Computed values

Task: estimate the r2SCAN on HSE06 geometries result for Ge at the N position in wurtzite gallium mononitride (charge 0, spin 1/2, about C1 symmetry, nucleus: Ga with 3 N at 1.93 to 1.96 Å and 1 Ge at 2.26 Å, 2.26 Å from the atom with the most spin).
Answer: quadrupole coupling eQVzz/h of ⁶⁹Ga 10.3 MHz and net spin on the atom (in its Voronoi cell) 0.036 electrons